Calculations on a pair made of a Ta dopant on a Zr site and an O interstitial in m-ZrO2 (charge -1, atom: Ta with 8 O at 1.97 to 2.44 Å, part of the defect) with PBEsol ΔSCF on r²SCAN geometries (remark: such values missed their lab check, which had only other elements; the frozen core may make Ta's shifts 10 to 20% too large) yield a core-level Ta 4f binding-energy shift (relative to Ta on Zr's site at charge +1) of -0.60 eV.
With HSE06 ΔSCF on r²SCAN geometries, we obtain for Ta on Hf's site next to a vacancy of Zr in HfZrO4 (Pc) (polar orthorhombic phase, Hf and Zr in alternate (001) planes, charge -1, atom: Ta with 7 O at 1.90 to 2.29 Å, part of the defect) (remark: such values missed their lab check, which had only other elements; the frozen core may make Ta's shifts 10 to 20% too large) a core-level Ta 4f binding-energy shift (relative to Ta on Hf's site at charge +1) of -0.71 eV.